hybrid DFT (HSE06) gives tungsten digermanide (WGe2) in I4/mmm, No. 139 (under biaxial strain of -1% in the (001) plane) a calculated band gap E_g of 0.00 eV.